Simulation summary

According to hybrid DFT (HSE06), a Re_Zr center in monoclinic ZrO₂ (space group No. 14) (lowest-energy configuration for each charge state) (remark: the supercell may bias an open shell's anisotropy; not checked against measurements) has a formation energy relative to the unstrained crystal at -1.5% hydrostatic volume strain, defect charge 0 of -14 meV, a formation energy relative to the unstrained crystal at +1.5% hydrostatic volume strain, defect charge 0 of 20 meV, a ΔE_form (-2% biaxial strain, (001) plane, q = 0) of -162 meV, a ΔE_form (+2% biaxial strain, (001) plane, q = 0) of 138 meV, a ΔE_f (q = 0) at -1% strain under uniaxial stress along [100] of 2 meV and a ΔE_f (q = 0) at +1% strain under uniaxial stress along [100] of 0 meV.